{"formula": "amorphous SiO2", "case": "reaction Si-O + HBr → Si-Br + H-O of one molecule with one Si-O bond, mean over 3 typical bonds", "xc": "r²SCAN+rVV10", "remark": "this method missed its lab check on reaction energies; a learned potential made the glass; at some sites the attacked bond doesn't fully break", "product-state energy with the free molecule plus empty glass as the zero of energy (negative = more stable) [eV]": 1.22}
{"formula": "hydroxylated monoclinic ZrO2(-111), with 4.5 bridging OH per nm²", "case": "reaction [C6H6N]* + Ru(tmm)(CO)3 → [C6H6N]Ru(tmm)(CO)2* + CO (Ru(tmm)(CO)3 = tricarbonyl(trimethylenemethane)ruthenium) at a full inhibitor layer of aniline (bound by aniline + OH* → C6H6N* + H2O; 2.3 per nm²), less one molecule per cell,, 1.33 nm² cell", "xc": "r²SCAN+rVV10", "remark": "not checked against measurements", "adsorbed-product state energy with respect to the isolated reactants [eV]": 0.57}
{"formula": "bare Pt(111)", "case": "reaction MoCp2H2 → MoH(C5H5)2* + H* (MoCp2H2 = bis(cyclopentadienyl)dihydridomolybdenum), 1.07 nm² cell", "xc": "rev-vdW-DF2//r²SCAN+rVV10", "remark": "not checked against measurements; its electronic state is in doubt", "adsorbed-product state energy with respect to the isolated reactants [eV]": -2.01}
{"formula": "the reaction CoF* → Co* + F* on Co(0001)", "xc": "rev-vdW-DF2", "remark": "this method puts whole depositions too far uphill", "ΔE_r (each adsorbed species calculated separately) [eV]": 0.32}
{"formula": "the reaction P2* → 2 P* on Si-terminated C54-TiSi2(111)", "xc": "RPBE//rev-vdW-DF2", "remark": "not checked against measurements", "ΔE_r (each adsorbed species calculated separately) [eV]": -0.20}
{"formula": "otherwise clean GaN(10-10), strained by +3.0% in its plane", "case": "reaction CH3* + H* → CH4(g) (recombinative desorption) at two bonded surface atoms (Ga-CH3 and N-H), 1.40 nm² cell", "xc": "ωB97M-V//r²SCAN+rVV10", "remark": "not checked against measurements", "reaction energy to the separated products [eV]": 1.68, "reaction energy to the adsorbed products, before desorption [eV]": 1.41, "energy of desorption of the gaseous product [eV]": 0.27}
{"formula": "AlH(CH3)F* → Al(CH3)F* + H* step on the Al-terminated γ-TiAl(110) slab", "xc": "optB88-vdW//rev-vdW-DF2", "remark": "this method puts whole depositions too far uphill", "ΔE_r (each adsorbed species calculated separately) [eV]": -0.46}
{"formula": "borosilicate glass (BSG) with 4 B atoms per 15 Si atoms (Si30B8O72 cell)", "case": "reaction B-O + NH3 → B-NH2 + H-O of one molecule with one B-O bond, at one 1.36 Å bond picked as typical, with the attacked B bonded to 3 O, and the leaving O to 1 B and 1 Si at an angle of 145° to the bond", "xc": "rev-vdW-DF2 on r²SCAN+rVV10 geometries", "remark": "the same calculation in r2SCAN+rVV10 missed its lab check on reaction energies; the glass is a bond-switching model", "product-state energy with the free molecule plus empty glass as the zero of energy (negative = more stable) [eV]": 0.32}
{"formula": "a-Al2O3", "case": "reaction Al-O + CH3OH → Al-OCH3 + H-O of one molecule with one Al-O bond, lowest found in a search over such bonds", "xc": "r²SCAN+rVV10", "remark": "this method missed its lab check on reaction energies; a learned potential made the glass; the search is unsure in glasses with a metal; the attacked bond doesn't fully break", "product-state energy with the free molecule plus empty glass as the zero of energy (negative = more stable) [eV]": -0.11}
{"formula": "elementary step cyclo[CCCH2CH2CCCH2CH]* + O* -> cyclo[CCCH2CHCCCHCH2]* + OH* on the Rh(211) surface", "xc": "RPBE//rev-vdW-DF2", "remark": "not checked against measurements", "ΔE_r (each adsorbed species calculated separately) [eV]": -0.08}
{"formula": "loss of one H atom from adsorbed NH2NH to the Ir(211) surface, leaving NH2N* and H*", "xc": "rev-vdW-DF2", "remark": "not checked against measurements", "ΔE_r (each adsorbed species calculated separately) [eV]": -0.36}
{"formula": "Rh(C2H5)F3* dissociation into RhF3* and C2H5* on the Al/Rh-terminated RhAl(110) surface", "xc": "r²SCAN+rVV10//rev-vdW-DF2", "remark": "this method puts whole depositions too far uphill", "ΔE_r (each adsorbed species calculated separately) [eV]": 1.30}